| crystal | space group | case | functional | remark | result |
|---|---|---|---|---|---|
| α-ThSi2-type lanthanum digermanide | - | DFT-r2SCAN optimised crystal structure | PBEsol + Boltzmann transport with a constant mean free path | the same calculation in r2SCAN missed its lab check | ordinary R$_H$ (B ∥ a, B → 0, 295 K) -3.88 ×10⁻¹⁰ m³/C; 295 K low-field ordinary Hall coefficient (B along c, electrons negative, holes positive) -12.6 ×10⁻¹⁰ m³/C; ordinary Hall effect (OHE) coefficient averaged over orientations at 295 K (weak field, negative for electrons) -6.77 ×10⁻¹⁰ m³/C |
| tetragonal ZrNi$_2$Si$_2$ | I4/mmm | DFT-r2SCAN optimised crystal structure | PBEsol + Boltzmann transport with a constant relaxation time | the same calculation in r2SCAN missed its lab check on Hall coefficients for a constant mean free path | ordinary R$_H$ (B ∥ a, B → 0, 295 K) 1.53 ×10⁻¹⁰ m³/C; 295 K low-field ordinary Hall coefficient (B along c, electrons negative, holes positive) 0.230 ×10⁻¹⁰ m³/C; ordinary Hall effect (OHE) coefficient averaged over orientations at 295 K (weak field, negative for electrons) 1.10 ×10⁻¹⁰ m³/C |
| orthorhombic NaPd$_3$H$_2$ | Cmmm | r²SCAN meta-GGA geometry, axes labelled b, a, c from longest to shortest | r²SCAN + Boltzmann transport with a constant relaxation time | this method missed its lab check on Hall coefficients for a constant mean free path; the mean Hall coefficient's sign depends on the scattering that is assumed; so anisotropic that a polycrystal's value can lie far from the mean | ordinary R$_H$ (B ∥ a, B → 0, 295 K) -2.24 ×10⁻¹⁰ m³/C; ordinary Hall effect (OHE) coefficient in a weak b-axis magnetic field at 295 K (negative for electrons) -2.13 ×10⁻¹⁰ m³/C; 295 K low-field ordinary Hall coefficient (B along c, electrons negative, holes positive) -0.667 ×10⁻¹⁰ m³/C; ordinary Hall effect (OHE) coefficient averaged over orientations at 295 K (weak field, negative for electrons) -1.68 ×10⁻¹⁰ m³/C |
| khatyrkite (copper dialuminide) | - | DFT-r2SCAN optimised crystal structure | r²SCAN + Boltzmann transport with a constant mean free path | this method missed its lab check; a component's sign depends on the scattering that is assumed; the bands' parts of the mean Hall coefficient nearly cancel, so unequal scattering could change even its sign | ordinary R$_H$ (B ∥ a, B → 0, 295 K) 0.856 ×10⁻¹⁰ m³/C; 295 K low-field ordinary Hall coefficient (B along c, electrons negative, holes positive) 0.087 ×10⁻¹⁰ m³/C; ordinary Hall effect (OHE) coefficient averaged over orientations at 295 K (weak field, negative for electrons) 0.600 ×10⁻¹⁰ m³/C |
| NaCl-type yttrium monotelluride | - | DFT-r2SCAN optimised crystal structure | HSE06 + Boltzmann transport with a constant mean free path | the same calculation in r2SCAN missed its lab check; without dispersion, so weakly bound layers or chains may lie too far apart; the lattice has imaginary phonons at 295 K in one or more functionals | ordinary low-field Hall coefficient R$_H$ at 295 K (negative for electrons) -2.92 ×10⁻¹⁰ m³/C |
| tetragonal HfCo$_2$Si$_2$ | I4/mmm | DFT-r2SCAN optimised crystal structure | LAK + Boltzmann transport with a constant mean free path | the same calculation in r2SCAN missed its lab check; a component's sign depends on the scattering that is assumed | ordinary R$_H$ (B ∥ a, B → 0, 295 K) 0.349 ×10⁻¹⁰ m³/C; 295 K low-field ordinary Hall coefficient (B along c, electrons negative, holes positive) -0.071 ×10⁻¹⁰ m³/C; ordinary Hall effect (OHE) coefficient averaged over orientations at 295 K (weak field, negative for electrons) 0.209 ×10⁻¹⁰ m³/C |
| rhombohedral Mo$_3$S$_3$Br | R$\bar{3}$ | DFT-r2SCAN optimised crystal structure | HSE06 + Boltzmann transport with a constant mean free path | the same calculation in r2SCAN missed its lab check; a component's sign depends on the scattering that is assumed | ordinary R$_H$ (B ∥ a, B → 0, 295 K) 0.733 ×10⁻¹⁰ m³/C; 295 K low-field ordinary Hall coefficient (B along c, electrons negative, holes positive) -4.03 ×10⁻¹⁰ m³/C; ordinary Hall effect (OHE) coefficient averaged over orientations at 295 K (weak field, negative for electrons) -0.854 ×10⁻¹⁰ m³/C |
| hexagonal LaAu$_2$ | P6/mmm | DFT-r2SCAN optimised crystal structure | HSE06 + Boltzmann transport with a constant relaxation time | the same calculation in r2SCAN missed its lab check on Hall coefficients for a constant mean free path; the lattice has imaginary phonons at 295 K in one or more functionals | ordinary R$_H$ (B ∥ a, B → 0, 295 K) 0.244 ×10⁻¹⁰ m³/C; 295 K low-field ordinary Hall coefficient (B along c, electrons negative, holes positive) 0.108 ×10⁻¹⁰ m³/C; ordinary Hall effect (OHE) coefficient averaged over orientations at 295 K (weak field, negative for electrons) 0.199 ×10⁻¹⁰ m³/C |